Calculated properties

RbLi2H3 (space group I4/mmm) | r²SCAN | first-neighbor distance r(Li–H): 1.92 Å | first-neighbor distance r(Rb–H): 2.81 Å
indium aluminum antimonide In3AlSb4 (space group P-43m, #215) | r²SCAN+rVV10 | first-neighbor distance r(Al–Sb): 2.69 Å | first-neighbor distance r(In–Sb): 2.82 Å
Tl3CrPu2Se6 (space group C2/m) | r²SCAN+rVV10 | first-neighbor distance r(Cr–Se): 2.61 Å | first-neighbor distance r(Pu–Se): 2.89 Å | first-neighbor distance r(Tl–Se): 3.23 Å
potassium gold plutonium bromide KAu2PuBr8 (space group P-1, #2) | r²SCAN+rVV10 | first-neighbor distance r(Au–Br): 2.43 Å | first-neighbor distance r(Pu–Br): 2.71 Å | first-neighbor distance r(K–Br): 3.18 Å
intermetallic Ta4Nb3Au (space group Pmmm, #47) | r²SCAN | first-neighbor distance r(Ta–Nb): 2.78 Å | first-neighbor distance r(Ta–Au): 2.85 Å
cesium silver lead bromide Cs3AgPb2Br9 (space group P-3m1, #164) | r²SCAN+rVV10 | first-neighbor distance r(Ag–Br): 2.73 Å | first-neighbor distance r(Pb–Br): 2.86 Å | first-neighbor distance r(Cs–Br): 3.98 Å
calcium gold antimonide CaAuSb (space group R3m, #160) | r²SCAN+rVV10 | first-neighbor distance r(Au–Sb): 2.70 Å | first-neighbor distance r(Ca–Au): 2.94 Å
Y3S2 (space group R-3c) | r²SCAN | first-neighbor distance r(Y–S): 2.71 Å
RbPuV2O8 (space group C2/m) | r²SCAN+U | first-neighbor distance r(V–O): 1.61 Å | first-neighbor distance r(Pu–O): 2.12 Å | first-neighbor distance r(Rb–O): 2.99 Å
boron trichloride (BCl3) (space group P63/m, #176) | r²SCAN+rVV10 | first-neighbor distance r(B–Cl): 1.74 Å
intermetallic La4Au (space group I4/mmm, #139) | r²SCAN | first-neighbor distance r(La–Au): 3.26 Å | shortest La–La bond length: 3.65 Å
CoNiIr (space group Imm2) | r²SCAN | first-neighbor distance r(Ni–Ir): 2.55 Å | first-neighbor distance r(Co–Ir): 2.56 Å
NbPt14Zn (space group P4/mmm) | r²SCAN | first-neighbor distance r(Nb–Pt): 2.75 Å | shortest Pt–Pt bond length: 2.75 Å | first-neighbor distance r(Pt–Zn): 2.75 Å
PbCe2At2 (space group P-3m1, #164) | r²SCAN+rVV10 | first-neighbor distance r(Ce–Pb): 3.21 Å | first-neighbor distance r(Ce–At): 3.37 Å
magnesium plutonium osmium oxide Mg2PuOsO8 (space group Cmmm, #65) | r²SCAN | first-neighbor distance r(Os–O): 1.82 Å | first-neighbor distance r(Pu–O): 1.94 Å | first-neighbor distance r(Mg–O): 2.04 Å
Na2Ni(C5O5)2·6H2O (space group P-1) | r²SCAN+U+rVV10 | first-neighbor distance r(H–O): 0.97 Å | first-neighbor distance r(C–O): 1.23 Å | first-neighbor distance r(Ni–O): 2.01 Å | first-neighbor distance r(Na–O): 2.33 Å
yttrium iron palladium germanide YFePdGe2 (space group I-4m2, #119) | r²SCAN | shortest Ge–Ge bond length: 2.46 Å | first-neighbor distance r(Fe–Ge): 2.47 Å | first-neighbor distance r(Pd–Ge): 2.47 Å | first-neighbor distance r(Y–Ge): 3.16 Å
Ce2PICl (space group P3m1, #156) | r²SCAN+rVV10 | first-neighbor distance r(Ce–Cl): 2.91 Å | first-neighbor distance r(Ce–P): 2.91 Å | first-neighbor distance r(Ce–I): 3.23 Å
silver tin fluoride AgSnF5 (space group C2/c, #15) | r²SCAN | first-neighbor distance r(Sn–F): 1.94 Å | first-neighbor distance r(Ag–F): 2.34 Å
intermetallic BaPd2PtIn4 (space group R-3m, #166) | r²SCAN | first-neighbor distance r(Pd–In): 2.80 Å | first-neighbor distance r(Pt–In): 2.82 Å | first-neighbor distance r(Ba–In): 3.53 Å
magnesium aluminum vanadium oxide Mg2AlVO6 (space group R3, #146) | r²SCAN | first-neighbor distance r(V–O): 1.78 Å | first-neighbor distance r(Al–O): 1.81 Å | first-neighbor distance r(Mg–O): 1.99 Å
RbCr3F9 (space group P6/mmm) | r²SCAN+U | first-neighbor distance r(Cr–F): 1.95 Å | first-neighbor distance r(Rb–F): 3.26 Å
Ag3PuCl2F6 (space group P-1) | r²SCAN | first-neighbor distance r(Pu–F): 2.14 Å | first-neighbor distance r(Ag–F): 2.34 Å | first-neighbor distance r(Ag–Cl): 2.47 Å
cesium chlorate (CsClO3) (space group R3m, #160) | r²SCAN | first-neighbor distance r(Cl–O): 1.49 Å | first-neighbor distance r(Cs–O): 3.23 Å